non-crystalline InGaZnO4, O atom (bonded to 2 In, 1 Ga and 1 Zn; 3.03 Å from the defect) at an O vacancy (charge +2; the missing O was bonded to 2 Ga and 1 Zn; nearest metals Zn at 2.1 Å, Ga at 2.4 Å, Zn at 2.9 Å, Ga at 2.9 Å and In at 3.1 Å) | HSE06 on r²SCAN geometries (remark: such values missed their lab check; a learned potential made the glass) | C_Q(¹⁷O) -2.92 MHz
α-Al2O3 (R-3c), C on Al's site next to Ga on Al's site, charge 0, spin 1/2, about C1 symmetry, nucleus: Al with 6 O at 1.75 to 2.17 Å, 3.15 Å from the atom with the most spin, mean of 2 alike | PBEsol on HSE06 geometries (remark: this charge is never the stable one; the isotropic part lacks core polarization) | isotropic hyperfine parameter a for ²⁷Al 20.0 MHz | ²⁷Al dipolar hyperfine coupling b (A∥ = a_iso + 2b) 1.54 MHz
C-type Y2O3, Sn_Y, charge -2, spin 1/2, on the Y site with 6 O at a mean 2.28 Å, about C3 symmetry, nucleus: O with 4 Y at 2.25 to 2.32 Å, 5.57 Å from the atom with the most spin, mean of 3 alike | r²SCAN on HSE06 geometries (remark: this charge is never the stable one; in a test radical the isotropic part was over 25% off the all-electron value) | isotropic hyperfine parameter a for ¹⁷O -2.42 MHz | electron–nuclear dipolar coupling constant T for ¹⁷O (A∥ = A_iso + 2T) -0.47 MHz
single He atom inserted into amorphous Ta36Si14N50, in one cell, at the highest saddle of the easiest endless path, with nearby atoms Si 1.85, N 1.93, N 2.03, Si 2.11, Ta 2.63, Ta 2.69 Å away | r²SCAN (remark: a learned potential made the glass) | Bader charge on He -0.10 e | estimated helium partial volume v_He 6.1 Å³ | largest displacement of any host atom (here N) 0.40 angstrom